## Sn$_2$TiS$_6$, two-dimensional structure, in-plane strain: +0.75%, biaxial
DFT (PBE) results
VBM depth below vacuum: 6.50 eV

## germanous oxide (GeO), two-dimensional structure
HSEsol results
VBM depth below vacuum: 6.30 eV

## Sn3V2O8, sheet, +2.4% biaxial strain in its plane
DFT (PBEsol) results
VBM depth below vacuum: 5.70 eV

## ordered Hf$_{0.8}$Zr$_{0.2}$Se$_2$, two-dimensional structure, in-plane strain: +4.8%, biaxial
HSEsol results
VBM depth below vacuum: 6.59 eV

## MoSSe, sheet
hybrid DFT (HSE06) results
remark: doubtful
VBM depth below vacuum: 5.69 eV

## GaTlSSe, two-dimensional structure
DFT (LDA) results
remark: doubtful
VBM depth below vacuum: 5.98 eV

## TiPbCl$_3$I$_3$, two-dimensional structure, in-plane strain: +1.6%, biaxial
WC results
remark: doubtful
VBM depth below vacuum: 6.48 eV

## CoCdBr$_4$, two-dimensional structure
DFT (PBEsol) results
VBM depth below vacuum: 6.09 eV